Simulation summary

FePt2Ni (Cmmm) | PBEsol+DMFT | calculated band gap: 0.00 eV
Mg2Cd2HgTe5 (R3m) | HSE06 | calculated band gap: 1.29 eV
SrCaAsCl (R3m) | PET-OMat-S (machine-learned potential) | volume: 29.7 Å³/atom
AgCuF6 (R-3) | r2SCAN+D4 | energy of formation: -1.42 eV/atom